First-principles data

Compound  Case  Method  Remark  Surface stress along the cell's 5.71 Å edge (positive if tensile) [N/m]  Surface stress perpendicular to the cell's 5.71 Å edge (positive if tensile) [N/m]  Magnitude of the shear surface stress along the cell's 5.71 Å edge [N/m]
free-standing HfO2 slab (parent phase: non-polar orthorhombic Pbcn, orientation: (101), cation layers: 8)  planes indexed using lattice constants 4.9, 5.7, 5.2 Å, after adsorption of 3 H2O on each face of the 41 Å² cell  r2SCAN+rVV10  not checked against measurements  0.01  -0.40  0.34